Within r²SCAN, the (001) surface plane of Zn7Hg7CuGdSe8S8 (Cm, No. 8) is found to have a surface formation energy of 0.35 J/m².

Ac3Se4 (I-43d, No. 220) was studied in r²SCAN, where its ΔEf equals -2.29 eV/atom.

Within PBEsol, the (102) surface plane of AlRe4Ta3 (I4/mmm, No. 139) is found to have a vacuum work function of 4.37 eV.

V2LiSbOF14 (Cc, No. 9) was studied in r²SCAN+U+rVV10, where its ΔEf equals -2.70 eV/atom.

Within r²SCAN, AuW2Ta (P4/nmm, No. 129) is found to have a ΔEf of -0.03 eV/atom.

Zr7Hf8BiO32 (P1, No. 1) was studied in r²SCAN, where its theoretical band-gap energy equals 0.83 eV.

Y2Al2Si2As (R-3m) was studied in r²SCAN+rVV10, where its mean atomic volume equals 21.2 A^3/atom.

HfTaTc2 (Fm-3m) was studied in r²SCAN, where its ΔEf equals -0.56 eV/atom.

Within r²SCAN, InTiTaO6 (P312) is found to have a theoretical band-gap energy of 3.12 eV.

A neutral Al vacancy in InAlSb2 (P-4m2) was studied in r²SCAN+rVV10, where its ΔM_tot per vacancy equals 0.00 Bohr magnetons.

The (100) surface plane of Ga2Nd2CaO7 (Cmc2_1, No. 36) was studied in r²SCAN, where its surface formation energy equals 1.13 J/m².

Within r²SCAN, Sc7Pd40AlSn8 (I4/mmm) is found to have a ρ of 9.66 g/cm^3, an E_hull (compound itself excluded from the hull) of 22 meV/atom, a crystal binding energy relative to isolated atoms of 4.65 eV/atom and a Fermi-level density of states of 0.22 per eV per atom.